Computed values

LAK on r2SCAN geometries gives an O atom (bonded to 3 In at 2.04 to 2.11 Å) in amorphous InGaZnO4 of low density (5.24 g/cm³) (defect-free, quenched sample 4) (remark: such values missed their lab check; a learned potential made the glass) a quadrupole coupling C_Q of ¹⁷O of 4.57 MHz.